Calculated properties

r2SCAN gives lithium oxide [P4$_{2}$/mnm] (at 600 K) a lattice thermal conductivity (k$_{L}$) of 9.5 W/(m·K), an isotopically pure lattice thermal conductivity of 9.6 W/(m·K), a κ$_{lat}$ (grain size 100 nm) of 8.6 W/(m·K), a thermal diffusivity of the lattice of 2.4 mm²/s, an isochoric volumetric heat capacity of 4.02 MJ/(m³ K) and a C$_{v}$-weighted anharmonic phonon linewidth as % of frequency of 4.2.